Calculations on Mg2NiP in Amm2 with r²SCAN yield a n(Ni 3d) per atom summed over filled states of 9.0, a band center ε_3d − E_F of occupied Ni states of -2.03 eV, a n(P 3p) per atom summed over filled states of 4.5 and a band center ε_3p − E_F of occupied P states of -3.98 eV.